At the rev-vdW-DF2//r2SCAN+rVV10 level, the reaction 1/2 Cl2(g) → Cl(surface) on Cl-adsorbed Au(111) (θ = 6.9 Cl/nm², initially adsorbate-free surface) (0.87 nm² surface cell) (remark: r2SCAN+rVV10 missed its lab check; a rebuilt layer, which a real surface needn't reach) shows an avg. reaction energy, zero to current coverage of -0.99 eV and an avg. reaction energy, initial coverage 4.6 nm⁻², final coverage as stated of -0.91 eV. According to rev-vdW-DF2//r2SCAN+rVV10, the reaction 1/2 Cl2(g) → Cl(surface) on CoSi₂(111) with Si–Co–Si trilayer termination and 16.4 Cl atoms nm⁻² adsorbed on the initially clean surface (1.10 nm² surface cell) (remark: not checked against measurements; a rebuilt layer, which a real surface needn't reach; r2SCAN+rVV10's magnetism here may be an artefact) has an avg. reaction energy, zero to current coverage of -1.53 eV and an avg. reaction energy, initial coverage 12.8 nm⁻², final coverage as stated of -0.91 eV. According to rev-vdW-DF2//r2SCAN+rVV10, the reaction H2S(g) → S(surface) + H2(g) on initially bare Nb(110), after adsorbing 19.6 S per nm² (0.92 nm² cell) (remark: r2SCAN+rVV10 missed its lab check; a rebuilt layer, which a real surface needn't reach) has an avg. reaction energy, zero to current coverage of -2.35 eV. According to (RPA+rSE)@PBEsol//r2SCAN+rVV10, the reaction O(surface) + 2 HF(g) → 2 F(surface) + H2O(g) on fluorinated monoclinic ZrO₂(001), with 7.5 bridging F per nm², after replacing 3.7 O per nm² by 2 F each (1.07 nm² surface cell) (remark: not checked against measurements; rSE may overbind here) has an avg. reaction energy, zero to current coverage of -1.81 eV. According to r2SCAN+rVV10, the reaction H2O(g) → O(surface) + H2(g) on Ge(111):Cl (1 ML Cl on the top Ge atoms) after adsorption of 7.2 O per nm² (1.25 nm² surface cell) (remark: this method missed its lab check on metals; a rebuilt layer, which a real surface needn't reach) has an avg. reaction energy, zero to current coverage of 0.22 eV. At the r2SCAN+rVV10 level, the reaction HBr(g) → Br(surface) + 1/2 H2(g) on Br-adsorbed W(110) (θ = 1.2 Br/nm², initially adsorbate-free surface) (0.85 nm² surface cell) (remark: this method missed its lab check) shows an avg. reaction energy, zero to current coverage of -2.38 eV. At the rev-vdW-DF2//r2SCAN+rVV10 level, the reaction Cl(g) → Cl(surface) on initially bare Ta(110), after adsorbing 19.6 Cl per nm² (0.92 nm² cell) (remark: r2SCAN+rVV10 missed its lab check; a rebuilt layer, which a real surface needn't reach) shows an avg. reaction energy, zero to current coverage of -3.52 eV. At the rev-vdW-DF2//r2SCAN+rVV10 level, the reaction HF(g) → HF(surface, split or whole) on TiO₂-terminated tetragonal SrTiO₃ (001), originally clean, after adsorbing 0.8 HF per square nanometre (1.21 nm² surface cell) (remark: not checked against measurements) shows an avg. reaction energy, zero to current coverage of -1.89 eV. At the HSE06//r2SCAN+rVV10 level, the reaction 1/2 H2(g) → H(surface) on GaAs(110) surface carrying 11.8 adsorbed hydrogen atoms per nm², with no adsorbates beforehand (1.35 nm² surface cell) (remark: r2SCAN+rVV10 missed its lab check on metals; a rebuilt layer, which a real surface needn't reach) shows an avg. reaction energy, zero to current coverage of -0.01 eV and an avg. reaction energy, initial coverage 8.9 nm⁻², final coverage as stated of 0.41 eV. According to RPA@PBEsol//r2SCAN+rVV10, the reaction 1/2 Br2(g) → Br(surface) on initially bare InP(110), after adsorbing 5.4 Br per nm² (1.47 nm² cell) (remark: r2SCAN+rVV10 missed its lab check on metals; a rebuilt layer, which a real surface needn't reach) has an avg. reaction energy, zero to current coverage of -1.57 eV. At the rev-vdW-DF2//r2SCAN+rVV10 level, the reaction S(g) → S(surface) on S-adsorbed Si(100) (θ = 13.5 S/nm², clean starting surface: p(2×2), buckled dimers) (1.18 nm² surface cell) (remark: r2SCAN+rVV10 missed its lab check on metals; a rebuilt layer, which a real surface needn't reach) shows an avg. reaction energy, zero to current coverage of -4.53 eV. At the RPA@PBEsol//r2SCAN+rVV10 level, the reaction O(surface) + 2 HF(g) → 2 F(surface) + H2O(g) on rearranged form of fluorinated α-Al2O3(1-102), with terminal F and bridging F, after replacing 2.5 O per nm² by 2 F each (1.22 nm² cell) (remark: not checked against measurements; a rebuilt layer, which a real surface needn't reach) shows an avg. reaction energy, zero to current coverage of -1.67 eV. At the RPBE//r2SCAN+rVV10 level, the reaction F(g) → F(surface) on HfN(100) surface carrying 2.5 adsorbed fluorine atoms per nm², with no adsorbates beforehand (0.81 nm² surface cell) (remark: not checked against measurements) shows an avg. reaction energy, zero to current coverage of -5.95 eV. According to r2SCAN+rVV10, the reaction 1/2 H2(g) → H(surface) on initially bare Ag(111), after adsorbing 6.9 H per nm² (0.86 nm² cell) (remark: this method missed its lab check) has an avg. reaction energy, zero to current coverage of 0.08 eV and an avg. reaction energy, initial coverage 4.6 nm⁻², final coverage as stated of 0.09 eV. At the RPBE//r2SCAN+rVV10 level, the reaction HI(g) → I(surface) + 1/2 H2(g) on ZrN(100) surface carrying 9.5 adsorbed iodine atoms per nm², with no adsorbates beforehand (0.84 nm² surface cell) (remark: not checked against measurements) shows an avg. reaction energy, zero to current coverage of -0.62 eV. At the RPBE//r2SCAN+rVV10 level, the reaction O(surface) + Cl2(g) → 2 Cl(surface) + 1/2 O2(g) on initially bare Cu2O(111), after replacing 0.8 O per nm² by 2 Cl each (1.24 nm² cell) (remark: not checked against measurements; a rebuilt layer, which a real surface needn't reach; its electronic state is in doubt) shows an avg. reaction energy, zero to current coverage of -2.33 eV.